First-principles data

bare (0001)-oriented cobalt surface, Cl atom (bonded to Mo) of intact adsorbed MoOCl4, coverage 1.19 per nm² by r²SCAN ΔSCF on r²SCAN+rVV10 geometries (remark: not checked against measurements; at best metastable, as a reacted form is lower) → initial-state part of the Cl 2p3/2 shift (relative to Cl bonded to Mo in gaseous MoOCl4, after adding the adsorbate-free surface's work function) -1.06 eV
hydroxylated anatase TiO₂(001) at a terminal OH coverage of 4.7 nm⁻², Cl atom (bonded to 2 F, and to O of the surface) of intact adsorbed ClF3, coverage 0.78 per nm² by r²SCAN ΔSCF on r²SCAN+rVV10 geometries (remark: not checked against measurements; the real surface's full reconstruction is left out; partly dissociated, with a bond stretched by over 18%; functionals disagree widely) → initial-state part of the Cl 2p3/2 shift (relative to Cl bonded to 3 F in gaseous ClF3) -0.44 eV
clean In₀.₅Ga₀.₅As(110) surface, Cl atom (bonded to Cl) of intact adsorbed Cl2, coverage 0.69 per nm² by r²SCAN ΔSCF on r²SCAN+rVV10 geometries (remark: not checked against measurements; the alloy is an ordered stand-in; at best metastable, as a reacted form is lower) → initial-state part of the Cl 2p3/2 shift (relative to Cl bonded to Cl in gaseous Cl2) -2.51 eV